Calculated properties

We ran r2SCAN+rVV10 on HgMo2Te4 (No. 164) and found that its calculated energy gap is 1.11 eV.
We ran r²SCAN on the (010) surface of SnGe3O8 (Cmmm) and found that its surface energy is 1.18 J m-2.